Computed values

Mg3ZnS4 in Pmn21, temperature: 300, mass of: S, mass: 79.0 | Boltzmann equation in r2SCAN+rVV10, with S's mass set to 79 | r2SCAN Boltzmann-transport lattice thermal conductivity κ_lat at room temperature, averaged over x, y and z, with the mass of one element artificially changed: 16.13 W/mK | lattice thermal conductivity along the most conductive direction at room temperature (BTE, r2SCAN, atomic mass of one element changed): 16.89 W/mK | minimum over directions of the lattice thermal conductivity κ_l at room temperature from r2SCAN Boltzmann transport with mass substitution on one element: 15.48 W/mK | ratio of maximum to minimum directional lattice thermal conductivity at room temperature from the Boltzmann transport equation with r2SCAN and an altered atomic mass for one element: 1.09 | κ_lat (avg., isotopically pure, 300 K, r2SCAN-BTE, mass of one element modified): 16.81 W/mK | average frequency-normalised phonon broadening at room temperature from Boltzmann transport in r2SCAN with a modified mass for one element: 0.71 %
monticellite (CaMgSiO4) in Pnma, temperature: 300, mass of: Ca, mass: 300.0 | Boltzmann equation in r2SCAN, with Ca's mass set to 300 | r2SCAN Boltzmann-transport lattice thermal conductivity κ_lat at room temperature, averaged over x, y and z, with the mass of one element artificially changed: 4.49 W/mK | lattice thermal conductivity along the most conductive direction at room temperature (BTE, r2SCAN, atomic mass of one element changed): 5.28 W/mK | minimum over directions of the lattice thermal conductivity κ_l at room temperature from r2SCAN Boltzmann transport with mass substitution on one element: 3.18 W/mK | ratio of maximum to minimum directional lattice thermal conductivity at room temperature from the Boltzmann transport equation with r2SCAN and an altered atomic mass for one element: 1.66 | κ_lat (avg., isotopically pure, 300 K, r2SCAN-BTE, mass of one element modified): 4.67 W/mK | average frequency-normalised phonon broadening at room temperature from Boltzmann transport in r2SCAN with a modified mass for one element: 1.65 %
KDyTe2 in R-3m, temperature: 300, grain: 20, mass of: K, mass: 133.0 | Boltzmann equation in r2SCAN, with K's mass set to 133 | r2SCAN Boltzmann-transport lattice thermal conductivity κ_lat at room temperature, averaged over x, y and z, with the mass of one element artificially changed: 2.00 W/mK | lattice thermal conductivity along the most conductive direction at room temperature (BTE, r2SCAN, atomic mass of one element changed): 2.29 W/mK | minimum over directions of the lattice thermal conductivity κ_l at room temperature from r2SCAN Boltzmann transport with mass substitution on one element: 1.43 W/mK | ratio of maximum to minimum directional lattice thermal conductivity at room temperature from the Boltzmann transport equation with r2SCAN and an altered atomic mass for one element: 1.60 | κ_lat (avg., isotopically pure, 300 K, r2SCAN-BTE, mass of one element modified): 2.02 W/mK | average frequency-normalised phonon broadening at room temperature from Boltzmann transport in r2SCAN with a modified mass for one element: 1.64 %
Mg2CdTe3 in Imm2, temperature: 300, mass of: Mg, mass: 112.4 | Boltzmann equation in r2SCAN+rVV10, with Mg's mass set to 112.4 | r2SCAN Boltzmann-transport lattice thermal conductivity κ_lat at room temperature, averaged over x, y and z, with the mass of one element artificially changed: 6.28 W/mK | lattice thermal conductivity along the most conductive direction at room temperature (BTE, r2SCAN, atomic mass of one element changed): 6.62 W/mK | minimum over directions of the lattice thermal conductivity κ_l at room temperature from r2SCAN Boltzmann transport with mass substitution on one element: 6.07 W/mK | ratio of maximum to minimum directional lattice thermal conductivity at room temperature from the Boltzmann transport equation with r2SCAN and an altered atomic mass for one element: 1.09 | κ_lat (avg., isotopically pure, 300 K, r2SCAN-BTE, mass of one element modified): 6.44 W/mK | average frequency-normalised phonon broadening at room temperature from Boltzmann transport in r2SCAN with a modified mass for one element: 1.69 %
orthorhombic GaVO4 in Cmcm, temperature: 300, mass of: Ga, mass: 52.0 | Boltzmann equation in r2SCAN, with Ga's mass set to 52 | r2SCAN Boltzmann-transport lattice thermal conductivity κ_lat at room temperature, averaged over x, y and z, with the mass of one element artificially changed: 13.63 W/mK | lattice thermal conductivity along the most conductive direction at room temperature (BTE, r2SCAN, atomic mass of one element changed): 16.55 W/mK | minimum over directions of the lattice thermal conductivity κ_l at room temperature from r2SCAN Boltzmann transport with mass substitution on one element: 11.76 W/mK | ratio of maximum to minimum directional lattice thermal conductivity at room temperature from the Boltzmann transport equation with r2SCAN and an altered atomic mass for one element: 1.41 | κ_lat (avg., isotopically pure, 300 K, r2SCAN-BTE, mass of one element modified): 13.69 W/mK | average frequency-normalised phonon broadening at room temperature from Boltzmann transport in r2SCAN with a modified mass for one element: 1.52 %
tetragonal Al2SiTe in I-42d, temperature: 300, mass of: Te, mass: 32.1 | Boltzmann equation in r2SCAN, with Te's mass set to 32.1 | r2SCAN Boltzmann-transport lattice thermal conductivity κ_lat at room temperature, averaged over x, y and z, with the mass of one element artificially changed: 25.71 W/mK | lattice thermal conductivity along the most conductive direction at room temperature (BTE, r2SCAN, atomic mass of one element changed): 25.76 W/mK | minimum over directions of the lattice thermal conductivity κ_l at room temperature from r2SCAN Boltzmann transport with mass substitution on one element: 25.62 W/mK | ratio of maximum to minimum directional lattice thermal conductivity at room temperature from the Boltzmann transport equation with r2SCAN and an altered atomic mass for one element: 1.01 | κ_lat (avg., isotopically pure, 300 K, r2SCAN-BTE, mass of one element modified): 26.04 W/mK | average frequency-normalised phonon broadening at room temperature from Boltzmann transport in r2SCAN with a modified mass for one element: 0.67 %
tetragonal Cu2MgGeTe4 in I-42m, temperature: 300, mass of: Mg, mass: 112.4 | Boltzmann equation in r2SCAN+rVV10, with Mg's mass set to 112.4 | r2SCAN Boltzmann-transport lattice thermal conductivity κ_lat at room temperature, averaged over x, y and z, with the mass of one element artificially changed: 5.03 W/mK | lattice thermal conductivity along the most conductive direction at room temperature (BTE, r2SCAN, atomic mass of one element changed): 5.39 W/mK | minimum over directions of the lattice thermal conductivity κ_l at room temperature from r2SCAN Boltzmann transport with mass substitution on one element: 4.31 W/mK | ratio of maximum to minimum directional lattice thermal conductivity at room temperature from the Boltzmann transport equation with r2SCAN and an altered atomic mass for one element: 1.25 | κ_lat (avg., isotopically pure, 300 K, r2SCAN-BTE, mass of one element modified): 5.12 W/mK | average frequency-normalised phonon broadening at room temperature from Boltzmann transport in r2SCAN with a modified mass for one element: 1.58 %
hexagonal SrAs2O6 in P6_3/mcm, temperature: 300, mass of: Sr, mass: 175.0 | Boltzmann equation in r2SCAN+rVV10, with Sr's mass set to 175 | r2SCAN Boltzmann-transport lattice thermal conductivity κ_lat at room temperature, averaged over x, y and z, with the mass of one element artificially changed: 13.64 W/mK | lattice thermal conductivity along the most conductive direction at room temperature (BTE, r2SCAN, atomic mass of one element changed): 16.65 W/mK | minimum over directions of the lattice thermal conductivity κ_l at room temperature from r2SCAN Boltzmann transport with mass substitution on one element: 7.60 W/mK | ratio of maximum to minimum directional lattice thermal conductivity at room temperature from the Boltzmann transport equation with r2SCAN and an altered atomic mass for one element: 2.19 | κ_lat (avg., isotopically pure, 300 K, r2SCAN-BTE, mass of one element modified): 13.71 W/mK | average frequency-normalised phonon broadening at room temperature from Boltzmann transport in r2SCAN with a modified mass for one element: 0.87 %
rhombohedral ordered MgTe0.5Se0.5 in R3m, temperature: 300, mass of: Mg, mass: 65.4 | Boltzmann equation in r2SCAN, with Mg's mass set to 65.4 | r2SCAN Boltzmann-transport lattice thermal conductivity κ_lat at room temperature, averaged over x, y and z, with the mass of one element artificially changed: 9.47 W/mK | lattice thermal conductivity along the most conductive direction at room temperature (BTE, r2SCAN, atomic mass of one element changed): 9.98 W/mK | minimum over directions of the lattice thermal conductivity κ_l at room temperature from r2SCAN Boltzmann transport with mass substitution on one element: 8.44 W/mK | ratio of maximum to minimum directional lattice thermal conductivity at room temperature from the Boltzmann transport equation with r2SCAN and an altered atomic mass for one element: 1.18 | κ_lat (avg., isotopically pure, 300 K, r2SCAN-BTE, mass of one element modified): 9.89 W/mK | average frequency-normalised phonon broadening at room temperature from Boltzmann transport in r2SCAN with a modified mass for one element: 0.92 %
cubic Zn3BeSe4 in P-43m, temperature: 300, mass of: Zn, mass: 200.6 | Boltzmann equation in r2SCAN, with Zn's mass set to 200.6 | r2SCAN Boltzmann-transport lattice thermal conductivity κ_lat at room temperature, averaged over x, y and z, with the mass of one element artificially changed: 8.02 W/mK | lattice thermal conductivity along the most conductive direction at room temperature (BTE, r2SCAN, atomic mass of one element changed): 8.02 W/mK | minimum over directions of the lattice thermal conductivity κ_l at room temperature from r2SCAN Boltzmann transport with mass substitution on one element: 8.02 W/mK | ratio of maximum to minimum directional lattice thermal conductivity at room temperature from the Boltzmann transport equation with r2SCAN and an altered atomic mass for one element: 1.00 | κ_lat (avg., isotopically pure, 300 K, r2SCAN-BTE, mass of one element modified): 8.74 W/mK | average frequency-normalised phonon broadening at room temperature from Boltzmann transport in r2SCAN with a modified mass for one element: 0.79 %
monoclinic Ag2ZnGeSeS3 in Cm, temperature: 300, mass of: Ag, mass: 180.0 | Boltzmann equation in r2SCAN, with Ag's mass set to 180 | r2SCAN Boltzmann-transport lattice thermal conductivity κ_lat at room temperature, averaged over x, y and z, with the mass of one element artificially changed: 0.86 W/mK | lattice thermal conductivity along the most conductive direction at room temperature (BTE, r2SCAN, atomic mass of one element changed): 1.07 W/mK | minimum over directions of the lattice thermal conductivity κ_l at room temperature from r2SCAN Boltzmann transport with mass substitution on one element: 0.50 W/mK | ratio of maximum to minimum directional lattice thermal conductivity at room temperature from the Boltzmann transport equation with r2SCAN and an altered atomic mass for one element: 2.15 | κ_lat (avg., isotopically pure, 300 K, r2SCAN-BTE, mass of one element modified): 0.87 W/mK | average frequency-normalised phonon broadening at room temperature from Boltzmann transport in r2SCAN with a modified mass for one element: 6.22 %
tetragonal CuGa2AsTe2 in I-4m2, temperature: 300, mass of: As, mass: 127.6 | Boltzmann equation in r2SCAN+rVV10, with As's mass set to 127.6 | r2SCAN Boltzmann-transport lattice thermal conductivity κ_lat at room temperature, averaged over x, y and z, with the mass of one element artificially changed: 16.54 W/mK | lattice thermal conductivity along the most conductive direction at room temperature (BTE, r2SCAN, atomic mass of one element changed): 18.71 W/mK | minimum over directions of the lattice thermal conductivity κ_l at room temperature from r2SCAN Boltzmann transport with mass substitution on one element: 12.21 W/mK | ratio of maximum to minimum directional lattice thermal conductivity at room temperature from the Boltzmann transport equation with r2SCAN and an altered atomic mass for one element: 1.53 | κ_lat (avg., isotopically pure, 300 K, r2SCAN-BTE, mass of one element modified): 16.94 W/mK | average frequency-normalised phonon broadening at room temperature from Boltzmann transport in r2SCAN with a modified mass for one element: 0.79 %
fergusonite LuTaO4 in C2/c, temperature: 300, mass of: Ta, mass: 92.9 | Boltzmann equation in r2SCAN, with Ta's mass set to 92.9 | r2SCAN Boltzmann-transport lattice thermal conductivity κ_lat at room temperature, averaged over x, y and z, with the mass of one element artificially changed: 5.74 W/mK | lattice thermal conductivity along the most conductive direction at room temperature (BTE, r2SCAN, atomic mass of one element changed): 6.49 W/mK | minimum over directions of the lattice thermal conductivity κ_l at room temperature from r2SCAN Boltzmann transport with mass substitution on one element: 4.53 W/mK | ratio of maximum to minimum directional lattice thermal conductivity at room temperature from the Boltzmann transport equation with r2SCAN and an altered atomic mass for one element: 1.43 | κ_lat (avg., isotopically pure, 300 K, r2SCAN-BTE, mass of one element modified): 5.74 W/mK | average frequency-normalised phonon broadening at room temperature from Boltzmann transport in r2SCAN with a modified mass for one element: 2.20 %
tetragonal BiOI, temperature: 300, mass of: Bi, mass: 138.9 | Boltzmann equation in r2SCAN+rVV10, with Bi's mass set to 138.9 | r2SCAN Boltzmann-transport lattice thermal conductivity κ_lat at room temperature, averaged over x, y and z, with the mass of one element artificially changed: 3.31 W/mK | lattice thermal conductivity along the most conductive direction at room temperature (BTE, r2SCAN, atomic mass of one element changed): 4.68 W/mK | minimum over directions of the lattice thermal conductivity κ_l at room temperature from r2SCAN Boltzmann transport with mass substitution on one element: 0.56 W/mK | ratio of maximum to minimum directional lattice thermal conductivity at room temperature from the Boltzmann transport equation with r2SCAN and an altered atomic mass for one element: 8.35 | κ_lat (avg., isotopically pure, 300 K, r2SCAN-BTE, mass of one element modified): 3.31 W/mK | average frequency-normalised phonon broadening at room temperature from Boltzmann transport in r2SCAN with a modified mass for one element: 4.56 %
monoclinic Mg5CdS6 in C2/m, temperature: 300, mass of: Cd, mass: 24.3 | Boltzmann equation in r2SCAN, with Cd's mass set to 24.3 | r2SCAN Boltzmann-transport lattice thermal conductivity κ_lat at room temperature, averaged over x, y and z, with the mass of one element artificially changed: 8.47 W/mK | lattice thermal conductivity along the most conductive direction at room temperature (BTE, r2SCAN, atomic mass of one element changed): 8.81 W/mK | minimum over directions of the lattice thermal conductivity κ_l at room temperature from r2SCAN Boltzmann transport with mass substitution on one element: 8.17 W/mK | ratio of maximum to minimum directional lattice thermal conductivity at room temperature from the Boltzmann transport equation with r2SCAN and an altered atomic mass for one element: 1.08 | κ_lat (avg., isotopically pure, 300 K, r2SCAN-BTE, mass of one element modified): 8.62 W/mK | average frequency-normalised phonon broadening at room temperature from Boltzmann transport in r2SCAN with a modified mass for one element: 1.86 %
monoclinic Cu2CdSiTe2Se2 in C2, temperature: 300, mass of: Cd, mass: 200.6 | Boltzmann equation in r2SCAN+rVV10, with Cd's mass set to 200.6 | r2SCAN Boltzmann-transport lattice thermal conductivity κ_lat at room temperature, averaged over x, y and z, with the mass of one element artificially changed: 2.90 W/mK | lattice thermal conductivity along the most conductive direction at room temperature (BTE, r2SCAN, atomic mass of one element changed): 3.17 W/mK | minimum over directions of the lattice thermal conductivity κ_l at room temperature from r2SCAN Boltzmann transport with mass substitution on one element: 2.41 W/mK | ratio of maximum to minimum directional lattice thermal conductivity at room temperature from the Boltzmann transport equation with r2SCAN and an altered atomic mass for one element: 1.31 | κ_lat (avg., isotopically pure, 300 K, r2SCAN-BTE, mass of one element modified): 2.93 W/mK | average frequency-normalised phonon broadening at room temperature from Boltzmann transport in r2SCAN with a modified mass for one element: 2.52 %